Computed values

Sc3NiAl3Ge2 (P-62m) / r²SCAN / principal EFG component V_zz at the Ge site: -7.31 ×10²¹ V/m² / Ge quadrupolar asymmetry parameter η_Q: 0.00 / size of the Ge NMR quadrupolar coupling C_Q: 34.6 MHz / position of the highest-frequency peak in the germanium NQR spectrum: 5.77 MHz
tetragonal As4 La2 Pd3 Rh1 (P-4m2, no. 115) / r²SCAN / density of electronic states at ε_F: 0.40 per eV per atom